Calculated properties

According to r2SCAN+SOC, neutral antisite Pt on the Pd sublattice (site 1 of 3) in rhombohedral Pd$_{5}$Pt$_{3}$ [No. 166] (Pt-rich limit, 32-atom supercell) (remark: doubtful: it includes the strain energy of another functional's geometry) has an energy of formation of -0.05 eV.